formula; symmetry; case; functional; remark; defect formation energy [eV]
NaICl2; R-3m; neutral V_Cl, 28-atom simulation cell, with respect to the elemental phases; r²SCAN+D3(BJ); doubtful: it includes the strain energy of another functional's geometry; 1.77
SrYPt2Ga2; C2/m; neutral Sr vacancy, 24-atom cell, from the pure elements; OFR2; doubtful: it includes the strain energy of another functional's geometry; 3.48